{"compound": "NH2/NH-terminated amorphous Si3N4 (4.3 NH2/nm², 4.3 NH/nm²)", "system": "trichloro(cyclopentadienyl)hafnium adsorbed on a full inhibitor layer of acetylacetone (enol) (bound by Hacac + NH2* → C5H7O2* + NH3; 3.4 per nm²), 1.16 nm² surface unit cell", "method": "rev-vdW-DF2//r²SCAN+rVV10", "remark": "not checked against measurements; one patch of a glass that a learned potential made; the slab has a lower form", "molecular adsorption energy (negative if bound) [eV]": -1.00}
{"compound": "clean Ru(0001)", "system": "tricarbonyl(trimethylenemethane)ruthenium adsorbed on a full inhibitor layer of bis(dimethylamino)dimethylsilane (bound by SiMe2(NMe2)2 → SiC6H17N2* + ½ H2; 1.9 per nm²), less one molecule per cell,, 1.57 nm² surface unit cell", "method": "optB88-vdW//r²SCAN+rVV10", "remark": "not checked against measurements", "molecular adsorption energy (negative if bound) [eV]": -2.50}